First-principles data

formula  system  functional  remark  ⁶⁹Ga isotropic hyperfine coupling constant [MHz]  ⁶⁹Ga principal hyperfine coupling (smallest in magnitude) [MHz]  ⁶⁹Ga HFC tensor principal value of intermediate magnitude [MHz]  ⁶⁹Ga hyperfine coupling A_zz (largest-magnitude principal value) [MHz]
a-Ga2O3  Ga atom (neighbours O at 1.83, 1.85, 1.86 and 1.87 Å; nearest metal Ga at 3.09 Å; 4.55 Å from the defect) at an O vacancy (charge +1; the missing O was bonded to 3 Ga; nearest metals Ga at 1.6 Å, Ga at 1.9 Å, Ga at 2.3 Å, Ga at 3.0 Å and Ga at 3.7 Å)  DFT (r2SCAN)  not checked against measurements; a learned potential made the glass; this method's Ga and In couplings were 30 to 70% too small in two measured radicals; the isotropic part lacks core polarization; this form is never the stable one in HSE06  49.1  46.4  46.7  54.3
reduced-density amorphous InGaZnO4 (ρ = 4.75 g cm⁻³)  Ga atom (neighbours O at 1.81, 1.82 and 1.91 Å; nearest metal In at 3.10 Å; 1.69 Å from the defect) with the most spin in its sphere at an O vacancy (charge +1; the missing O was bonded to 2 In and 1 Ga; nearest metals Ga at 1.7 Å, In at 2.0 Å, In at 2.3 Å, Ga at 3.3 Å and Zn at 3.8 Å)  HSE06 on r²SCAN geometries  not checked against measurements; a learned potential made the glass; this method's Ga and In couplings were 30 to 70% too small in two measured radicals; the isotropic part lacks core polarization; this form is never the stable one in HSE06  940  895  898  1026